Computed values

orthorhombic FeP2 (010) on top of rhombohedral CdCN2 (01-12)
functional: r2SCAN+rVV10 with HSE06 band edges
hole barrier from the film into the substrate: 0.395 eV
electron barrier from the substrate into the film: -1.59 eV